When the gas-phase dissociation SeMe(iPr) → Se(iPr) + CH3 is calculated with ωB97M-V//ωB97X-D3(BJ) (remark: not checked against measurements), the bond dissociation energy at 0 K is 2.63 eV.
When the reaction HCl(g) → Cl(surface) + 1/2 H2(g) on (010) face of orthorhombic NiSi (Pnma, b shortest), initially bare, with chlorine adsorbed at an areal density of 0.9 atoms nm⁻² (1.13 nm² slab cell) is calculated with RPBE//r2SCAN+rVV10 (remark: not checked against measurements; the starting surface has a lower form), the mean ΔE_rxn from zero up to this coverage is -1.16 eV.
When the reaction Al* + F* + Al(CH3)3(g) → Al(CH3)* + AlF(CH3)2(g) at a top Al atom (originally bonded to 2 O and 2 F) on a-Al2O3 with 7.2 F/nm² (1.11 nm² slab cell) is calculated with RPBE//r2SCAN+rVV10 (remark: not checked against measurements; one patch of a glass that a learned potential made; the surface is metastable, as it has a lower form), the ΔE of ligand uptake is -0.22 eV.
We ran r2SCAN meta-GGA on an O atom (bonded to 2 In and 1 Zn; 3.97 Å from the defect) at interstitial H (charge -1; as a hydroxyl; nearest metals Ga at 2.6 Å, Zn at 2.6 Å, Zn at 2.8 Å, In at 2.9 Å and In at 3.1 Å) in amorphous InGaZnO4 (remark: such values missed their lab check; a learned potential made the glass; metals trap two of the electrons, and in HSE06 such forms are almost never as stable as charge +1) and found that its oxygen-17 quadrupolar coupling C_Q is 5.41 MHz and its quadrupolar asymmetry parameter η_Q is 0.56.
We ran r2SCAN ΔSCF on r2SCAN+rVV10 geometries on an N atom (in a molecule with no bond to the surface; bonded to 2 H and C; accepting an H bond from O, donating an H bond to O) of intact adsorbed (3-aminopropyl)triethoxysilane on α-cristobalite SiO2(101) with 4.9 single silanols per nm² (coverage 0.61 per nm²) (remark: not checked against measurements) and found that its core-level N 1s binding-energy shift (relative to N bonded to 2 H and C in gaseous APTES) is 0.45 eV, its initial-state part of the N 1s shift (relative to N bonded to 2 H and C in gaseous APTES) is 1.33 eV and its final-state (screening) part of the N 1s shift (relative to N bonded to 2 H and C in gaseous APTES) is -0.88 eV.
We ran r2SCAN meta-GGA on antipolar orthorhombic (Pbca) ZrO2 with Si on 3.12% of cation sites and uncompensated O vacancies on 1.56% of O sites (0 GPa, Zr31SiO63 quasirandom supercell, single configuration) (remark: not checked against measurements) and found that its minimum pseudocubic lattice parameter is 5.040 Å, its intermediate pseudocubic lattice parameter is 5.109 Å and its longest pseudocubic axis is 5.276 Å.
We ran DFT (PBEsol) on tetragonal tin monophosphide and found that its a-axis length is 3.8212 Å and its c-axis lattice parameter is 5.9336 Å. In the lab, it shows a = 3.831, c = 5.963 Å (GeP type, tetragonal, high-pressure phase quenched to ambient, powder X-ray diffraction).
We ran scalar-relativistic ωB97M-V on the sodium–yttrium neutral-atom pair in isolation (lowest-energy state found, separate α and β spatial orbitals) (remark: unlike r2SCAN's) and found that its 2M_S at R = 0.6 Å is 0.00, its 2M_S at R = 1 Å is 2, its 2M_S at R = 1.1 Å is 2, its 2M_S at R = 1.2 Å is 2, its 2M_S at R = 1.3 Å is 2 and its 2M_S at R = 3 Å is 2.
We ran r2SCAN meta-GGA on Rh in Fm-3m (under a constant hydrostatic pressure of 8 GPa, in tension along [111], other stresses relaxed, stress and strain counted from the hydrostatic state) (remark: run without spin, though a magnetic state lies lower at the highest stress; past the first instability in r2SCAN) and found that its effective elastic modulus of the slowest sound wave at tensile strain ε = 10% is 52.3 GPa and its effective elastic modulus of the slowest sound wave at tensile strain ε = 17.5% is 1.4 GPa.
We ran r2SCAN with HSE06 band edges on silver substituting for silicon (Ag_Si) in disilicon dinitride oxide in Cmc21 (chemical potentials referenced to the elemental phases) (remark: not converged with the cell's size; not checked against measurements) and found that its formation energy with the Fermi level at midgap is 9.09 eV and its equilibrium charge state for a mid-gap Fermi level is -2 e.
When (cyclopentadienyl)tris(dimethylamido)hafnium adsorbed on a full inhibitor layer of aniline (bound by aniline → C6H6N* + ½ H2; 5.4 per nm²), less one molecule per cell, on clean (111) surface of copper (in-plane cell area 1.48 nm²) is calculated with r2SCAN+rVV10, the nearest molecule-to-inhibitor H-H distance is 2.31 Å, the precursor Hf height relative to the top of the undisturbed layer (highest heavy atom) is 4.1 Å and the q_Bader of the adsorbed molecule is 0.00 e.
When an In atom (with a share of the trapped electrons; neighbours O at 2.13, 2.21 and 2.46 Å; nearest metal Ga at 2.89 Å; 3.28 Å from the defect) at interstitial H (charge -1; as a hydroxyl; nearest metals Ga at 2.4 Å, Zn at 2.6 Å, In at 2.7 Å, Ga at 2.8 Å and In at 2.9 Å) in a-InGaZnO (In:Ga:Zn = 3:2:1) is calculated with r2SCAN meta-GGA (remark: such values missed their lab check, which had only other elements; a learned potential made the glass; it may ionize in a larger cell; metals trap two of the electrons, and in HSE06 such forms are almost never as stable as charge +1; the sign means little, as η is near 1), the quadrupole coupling constant C_Q of ¹¹⁵In is -292 MHz and the quadrupolar asymmetry parameter η_Q is 1.
When the band of the N-H stretch of NH bonded to Al and Hf (one mode per cell) at the reacting site after the step N-H* + Hf(NMe2)4 → N-Hf(NMe2)3* + HNMe2 on NH2/H-terminated AlN(10-10) (one NH2 on each surface Al, one H on each surface N) (0.9 nm² per periodic cell) is calculated with rev-vdW-DF2 (remark: not checked against measurements; the product may have lower forms), the I_IR per cell (E ⊥ surface) is 0.9 km/mol.
We ran CCSD(T)//ωB97X-D3(BJ) on the gas-phase dissociative electron attachment e⁻ + MeCpH → C6H7 (SMILES [CH2]C1=CC=CC1) + H⁻ (parent molecule: 1-methylcyclopentadiene) (remark: not checked against measurements) and found that its reaction threshold energy from thermochemistry at 0 K is 2.79 eV.
When gaseous Si(CH2tBu)(OMe)3 (name: trimethoxy(neopentyl)silane) is calculated with ωB97X-D3(BJ), the Hirshfeld charge on Si is 0.51 e, the Hirshfeld charge on the neopentyl ligand is -0.06 e, the min. Hirshfeld charge, single OCH3 ligand is -0.15 e and the highest net Hirshfeld charge of any OCH3 ligand is -0.14 e.
When the Ti(CH3)_ads → Ti_ads + CH3_ads step on the N/Ti-terminated TiN(100) surface is calculated with optB88-vdW//rev-vdW-DF2 (remark: this method puts whole depositions too far uphill), the ΔE_rxn (species adsorbed separately) is 0.88 eV.
When a Zn atom (bonded to 4 O; 1.46 Å from the defect) at an O vacancy holding one H (charge -1; as H on metal; the missing O was bonded to 1 In, 2 Ga and 1 Zn; nearest metals Zn at 1.5 Å, Ga at 1.8 Å, Ga at 2.1 Å, Zn at 2.6 Å and In at 3.6 Å) in amorphous In-Ga-Zn oxide (In:Ga:Zn = 2:3:1) is calculated with r2SCAN meta-GGA (remark: not checked against measurements; a learned potential made the glass; metals trap two of the electrons, and in HSE06 such forms are almost never as stable as charge +1; without the cell's charged background, about 0.2 eV higher per unit of positive charge; with the core hole its sign may differ), the Zn 1s binding energy shift without final-state effects, relative to the Zn average in the defect-free film is 0.02 eV and the initial-state Zn 1s core-level binding energy shift relative to the same atom in the defect-free structure is -0.38 eV.
When a single Pt adatom on monolayer WS2 (unreacted with the surface) is calculated with r2SCAN+rVV10 (remark: this method missed its lab check), the adsorption energy relative to the isolated gas-phase atom (positive = exothermic) is 2.79 eV.
When Cl2 on a distorted clean cubic TaN(100) surface (coverage 0.65 per nm², reacted: split into 2 × Cl (on Ta), 1 Cl-Cl bond opened) is calculated with rev-vdW-DF2 (remark: the thin slab distorts; the surface is metastable, as it has a lower form), the shortest bond from adsorbate Cl to surface Ta is 2.36 Å.
When the niobium–vacancy complex (Nb_Hf–Vac_O) in monoclinic hafnium oxide in P21/c (3-fold Hf-coordinated O site, mean distance 2.08 Å, total magnetic moment 1 μB for q = -2 and 2 μB for q = -3, metastable configuration for q = -2) is calculated with HISS (remark: the spin is unsure), the mass-weighted lattice relaxation ΔQ between the -2 and -3 charge states is 3.24 amu^½ Å and the maximum ionic displacement between the -2 and -3 charge states is 0.23 Å.
When the gas-phase reaction Al(N(CH3)2)2(CH3) → Al(N(CH3)2)(CH3) + N(CH3)2 is calculated with rev-vdW-DF2//PBE0-D3(BJ) (remark: not checked against measurements), the enthalpy change for the reaction at 298 K is 355.8 kJ mol⁻¹.
We ran DFT-LDA on Pca2_1 ZrO2:Sn with 3.12% Sn on the cation sublattice and 3.12% uncompensated O vacancies on the O sublattice (0 GPa, Zr31SnO62 quasirandom supercell, single configuration) (remark: not checked against measurements) and found that its average clamped static dielectric constant is 26.5, its tr(ε_∞)/3 is 5.97, its ε_11^S (static, a = long axis) is 23.0, its ε_b at fixed strain (static) is 28.3 and its ε_c at fixed strain (static, polar axis) is 28.1.
We ran LAK + Boltzmann transport with a constant mean free path on WAl12 in Im-3 (r2SCAN structure) (remark: the same calculation in r2SCAN missed its lab check) and found that its 1/(e·abs(mean R_H)) at 295 K is 1.10 ×10²² cm⁻³ and its 295 K Hall mobility per nm of MFP is 2.48 cm²/Vs.
When gaseous NbFCl⁻ (triplet, anion of: chlorofluoroniobium) is calculated with r2SCAN-D4//ωB97X-D3(BJ) (remark: a ground state's spin is unsure), the electronic energy of the S = 2 state relative to the S = 1 state is -0.17 eV.
We ran rev-vdW-DF2 on BuSH adsorbed on W(110), with half a layer of O in threefold hollows (2×1) (coverage 0.88 per nm², reacted: split into C4H9S (on W) and H (on W), 1 S-H bond opened) (remark: not checked against measurements; other products may be lower) and found that its reactive chemisorption energy, gas-phase reference (negative = exothermic) is -2.45 eV.
We ran HSE06 on r2SCAN geometries on an O atom (bonded to 2 Ga and 2 Zn at 1.83 to 2.43 Å) in a-InGaZnO (In:Ga:Zn = 1:3:6) (quenched sample no. 4, free of defects) (remark: such values missed their lab check; a learned potential made the glass) and found that its oxygen-17 quadrupolar coupling C_Q is 3.83 MHz.
We ran rev-vdW-DF2 on C2 adsorbed on the (111) facet of NiSi2 with Si as the terminating layer and found that its shortest C–Si bond length between adsorbate and surface is 1.85 Å, its shortest C–Ni bond length between adsorbate and surface is 2.20 Å and its internal C-C bond length of the adsorbate is 1.27 Å.
We ran DD-PBE0 on hydrogen interstitial (H_i) in a-In-Ga-Zn-O with In:Ga:Zn = 1:1:2 (Δμ = 0 relative to ½H2, E_F = CBM, sample 3 with 162 atoms) (remark: a learned potential made the glass; not checked against measurements) and found that its formation energy E^f[X^q] of the lowest-energy site, q = +1 is -0.46 eV and its E_form at the most stable site (q = -1, hydride only for q = -1) is 0.56 eV.
We ran HSE06 ΔSCF on r2SCAN+rVV10 geometries on a Cl atom (in Cl3Hf; bonded to Hf) of the adsorbed product of the step HfCl4 → HfCl3* + Cl* on TiO2(101) (anatase, clean surface) (adsorbed at an areal density of 0.86/nm²) (remark: its lab check passed, but had no case like this; the product may have lower forms) and found that its chlorine 2p3/2 ionisation energy referred to the adsorbate-free surface's vacuum level after calibration against a single measured line is 203.78 eV.
When the reaction [C4H8O]* + Mo(PhEt)2 → [C4H8O]Mo(PhEt)* + PhEt (Mo(PhEt)2 = bis(ethylbenzene)molybdenum) at a full inhibitor layer of butanal (bound by butanal → C4H8O*; 0.9 per nm²) on a-Si3N4 surface bearing 4.3 NH2 groups and 4.3 NH groups per nm² (in-plane cell area 1.16 nm²) is calculated with r2SCAN+rVV10 (remark: not checked against measurements; crowded by its periodic images; from a constrained structure, not a true saddle; its edge-sharing tetrahedra may be unusually reactive; one patch of a glass that a learned potential made; the slab has a lower form), the activation barrier relative to the adsorbed state is 2.17 eV.
We ran RPBE on r2SCAN geometries on Ru on N's site in Nb4N3 in I4/mmm (the lowest of the inequivalent sites) (remark: not checked against measurements) and found that its defect formation energy of dissolved Ru, chemical potentials set by bulk Ru and N2 is 6.44 eV.
We ran RPBE//rev-vdW-DF2 on the reaction AlCl3I* → AlCl2I* + Cl* on Al/Sc-terminated Al3Sc(111) and found that its transition-state energy relative to the adsorbed reactant is 0.34 eV.